Computed values

compound  system  theory  remark  molar enthalpy of sublimation at T = 298 K [kJ/mol]
solid Bi(iPr)3  molecular crystal, space group Pc, 2 formula units per primitive cell  r2SCAN+rVV10//rev-vdW-DF2  the same calculation in rev-vdW-DF2 missed its lab check on differences between like compounds  82.1
the sublimation Al2(C8H15N2)2(Et)4(s) → Al2(C8H15N2)2(Et)4(g) (C8H15N2 has SMILES CCC(C)N=C1CCC[N-]1)  molecular crystal, space group P21/c, 2 formula units per primitive cell  r2SCAN+rVV10//rev-vdW-DF2  the same calculation in rev-vdW-DF2 missed its lab check on differences between like compounds  164.6
solid C15H30N3O6Sb (SMILES CCN(CC)C(=O)[O][Sb]([O]C(=O)N(CC)CC)[O]C(=O)N(CC)CC)  crystalline molecular solid, R-3 symmetry, primitive-cell Z = 2  PBE0-D4//rev-vdW-DF2  the same calculation in rev-vdW-DF2 missed its lab check on differences between like compounds  155.6
solid Ru(C11H17)(C7H5F6) (C11H17 has SMILES CCc1c(C)c(C)[c-](C)c1C, C7H5F6 has SMILES C=C(C=C([CH2-])C(F)(F)F)C(F)(F)F)  crystal of discrete molecules, P21, 2 f.u. per primitive cell  r2SCAN+rVV10//rev-vdW-DF2  the same calculation in rev-vdW-DF2 missed its lab check on differences between like compounds  120.2